First-principles data

Fe5Ga2Si in No. 139, (101) face / r²SCAN / specific surface energy: 1.79 J/m^2
MnNi2 in No. 65 / r2SCAN with spin-orbit coupling in second variation / μ_orb of the most magnetic atom (r2SCAN): 0.008 μB
Ti3Ni4As4 in No. 6 / r²SCAN / net magnetization: 0.00 μB per atom
LaAlH6 in R-3m / the RPA on a reaction (on r2SCAN's orbitals) / energy required to liberate one H2 molecule at the RPA level: 0.41 eV per molecule
Ti3V2Si3 in No. 193 / r²SCAN / maximum local moment m_max: 0.73 μB / spontaneous magnetization: 0.00 T / magnitude of the spin polarization at the Fermi level: 0.00 % / energy advantage of parallel spin alignment over the best alternative arrangement: -16 meV per magnetic atom
LiNb6Cl19 in No. 51 / a photovoltaic cell's simulation (drift-diffusion, with HSE06's gap and AMSET on r2SCAN's bands) / power conversion efficiency under lamp illumination: 14.7 % / FF (lamp illumination): 70 % / J_sc/P_in under the lamp: 331 mA/W / V_oc under lamp light: 0.63 V
Sr3SnS4 in No. 65 / AFQMC on cohesion (against r2SCAN+rVV10) / cohesive energy correction ΔE_coh from AFQMC: -0.12 eV/atom
Mn3P in No. 82, (101) face / r²SCAN / specific surface energy: 1.51 J/m^2
Tc2FeAl3 in No. 47, (110) face / r²SCAN / specific surface energy: 1.69 J/m^2
RbSbF6 in R-3 / r²SCAN / compression modulus: 18 GPa
SrCa2O3 in P-3m1 / diffusion Monte Carlo on cohesion (with LDA's fixed nodes) / DMC cohesive energy: 5.38 eV/atom
K2NiF4-type Ba2SnO4, (001) face / r²SCAN / specific surface energy: 0.55 J/m^2
GdBi3Fe4O12 in No. 6, (021) face / r2SCAN+U / specific surface energy: 1.00 J/m^2
Na3Mg2SbS6 in No. 12, compare: mixture / BEEF-vdW / formation energy calculated with the BEEF-vdW functional: -1.047 eV/atom / BEEF-vdW ensemble standard deviation of the formation energy: 0.146 eV/atom / spread of ΔE = E − E(competing-phase mixture): 18 meV/atom / ensemble probability of stability against decomposition into its competing phases: 66 %
SmNbO4 in C2/c / r²SCAN / volume: 12.9 Å3/atom
RbSc2F7 in No. 65 / r²SCAN / E_f: -4.06 eV/atom